We ran r²SCAN ΔSCF on a Zr atom (bonded to 6 O at 2.13 to 2.42 Å; 2.5 Å into the orthorhombic Hf0.5Zr0.5O2 from the electrode's outer plane that the polarization points towards) in a stack of TiN(111)–Hf₀.₅Zr₀.₅O₂–TiN(111) sandwich structure with Hf₀.₅Zr₀.₅O₂ in the orthorhombic phase (remark: atoms' shifts narrowly missed their lab check; one small model of the interface; the stack's own moments are left out; a final state screened by an electron from the metal, up to 1 eV under the poorly screened one; the oxide's binding energies are probably too high) and found that its Zr 3d binding energy relative to gas-phase ZrF₄ (solid referenced to the Fermi level, gas to the vacuum level) is -10.37 eV. When the mean line of the regular Zr atoms 3 to 5.5 Å from the metal in the amorphous ZrO2 in a stack of amorphous ZrO2 between TiN(001) electrodes with 5.2 more O per nm² is calculated with LAK ΔSCF on r²SCAN geometries (remark: one small model of the interface; the oxide's binding energies are probably too high), the Zr 3d binding energy relative to gas-phase ZrF₄ (solid referenced to the Fermi level, gas to the vacuum level) is -8.98 eV. When a Zr atom (bonded to 6 O at 1.99 to 2.43 Å and 1 Pt at 3.26 Å; 2.9 Å into the amorphous ZrO2 from the electrode's outer plane) in a stack of ZrO₂ (amorphous) between the (111) faces of two platinum electrodes is calculated with r²SCAN ΔSCF (remark: atoms' shifts narrowly missed their lab check; one small model of the interface; the oxide's binding energies are probably too high), the Zr 3d binding energy relative to gas-phase ZrF₄ (solid referenced to the Fermi level, gas to the vacuum level) is -10.13 eV. When the mean line of the regular Zr atoms inside the amorphous ZrO2 in a stack of amorphous ZrO2 on amorphous Al2O3 is calculated with PBEsol ΔSCF on HSE06 geometries (remark: one small model of the interface), the Zr 3d XPS chemical shift relative to the free ZrF₄ molecule (solid referred to the valence band edge of amorphous ZrO₂, molecule to the vacuum level) is -10.84 eV. When a Zr atom (bonded to 7 O at 2.08 to 2.25 Å and 1 H at 2.38 Å; bonded to the added H; 2.7 Å into the orthorhombic Hf0.5Zr0.5O2 from the electrode's outer plane that the polarization points towards) at interstitial H (0.4 Å outside the electrode's outer plane that the polarization points towards) in a stack of orthorhombic Hf0.5Zr0.5O2 between W(001) electrodes with 6.0 more O per nm² is calculated with r²SCAN ΔSCF (remark: atoms' shifts narrowly missed their lab check; one small model of the interface; the stack has a lower, rebuilt form; a final state screened by an electron from the metal, up to 1 eV under the poorly screened one; the oxide's binding energies are probably too high), the Zr 3d binding energy relative to gas-phase ZrF₄ (solid referenced to the Fermi level, gas to the vacuum level) is -9.32 eV. When the mean line of the regular Zr atoms inside the amorphous Hf0.5Zr0.5O2 in a stack of Hf₀.₅Zr₀.₅O₂/SiO₂ (IL)/Si(001) is calculated with PBEsol ΔSCF on HSE06 geometries (remark: one small model of the interface), the difference of the Zr 3d binding energy from that of gaseous ZrF4 (the solid's counted from the valence band maximum of Si, and the gas's from the vacuum level) is -8.22 eV.